Computed values

At the r2SCAN+rVV10 level, Al3InAg4K8As8 (Pccm) shows a shear modulus of 18 GPa and an elastic modulus of 45 GPa.

According to r2SCAN+U, ZnMo2O4 (Imma) has a shear modulus of 45 GPa and an elastic modulus of 123 GPa.